PbCdSn₂SeS₃ (Cm)
functional: PET-MAD-S 1.6 (machine-learned potential)
remark: doubtful: the cell and its end members may not have kept one structure
ΔE_mix vs. C2/m PbCdSn₂Se₄ and C2/m PbCdSn₂S₄: 3.207 meV/atom